Within r2SCAN + a Boltzmann size-effect model, Cu2TiAl in Fm-3m ((111) top surface, current in that plane and perpendicular to [10-1], single crystal with fully diffuse surfaces) (remark: not checked against measurements; its bulk resistivity comes from a calculation that missed its lab check) is found to have an electrical resistivity at T = 295 K for a square cross-section interconnect line with 5 nm width of 38.6 μΩ-cm, an electrical resistivity at T = 295 K for a square cross-section interconnect line with 10 nm width of 26.5 μΩ-cm and an electrical resistivity at T = 295 K for a square cross-section interconnect line with 20 nm width of 20.6 μΩ-cm.
Within r2SCAN + a Boltzmann size-effect model, hcp Ca in P6₃/mmc ((0001) surface orientation, [112̄0] transport direction, no grain boundaries, purely diffuse surface scattering) (remark: not checked against measurements) is found to have an electrical resistivity at T = 295 K for a square cross-section interconnect line with 5 nm width of 44.3 μΩ-cm, an electrical resistivity at T = 295 K for a square cross-section interconnect line with 10 nm width of 26.7 μΩ-cm and an electrical resistivity at T = 295 K for a square cross-section interconnect line with 20 nm width of 17.7 μΩ-cm.
NiSi in Pmmn (averaged over orientations, single crystal with fully diffuse surfaces, with the a axis shorter than b) was studied in r2SCAN + a Boltzmann size-effect model (remark: not checked against measurements; its bulk resistivity comes from a calculation that missed its lab check), where its electrical resistivity at T = 295 K for a square cross-section interconnect line with 5 nm width equals 37.2 μΩ-cm, its electrical resistivity at T = 295 K for a square cross-section interconnect line with 10 nm width equals 23.4 μΩ-cm, its electrical resistivity at T = 295 K for a square cross-section interconnect line with 20 nm width equals 16.4 μΩ-cm and its electrical resistivity at T = 295 K for a square cross-section interconnect line with 50 nm width equals 12.2 μΩ-cm.
half-Heusler MgPtSb in F-43m (averaged over orientations, single crystal with fully diffuse surfaces) was studied in r2SCAN + SOC + a Boltzmann size-effect model (remark: not checked against measurements; its bulk resistivity comes from a calculation that missed its lab check), where its electrical resistivity at T = 295 K for a square cross-section interconnect line with 5 nm width equals 36.9 μΩ-cm, its electrical resistivity at T = 295 K for a square cross-section interconnect line with 10 nm width equals 24.2 μΩ-cm, its electrical resistivity at T = 295 K for a square cross-section interconnect line with 20 nm width equals 17.9 μΩ-cm and its electrical resistivity at T = 295 K for a square cross-section interconnect line with 50 nm width equals 14.2 μΩ-cm.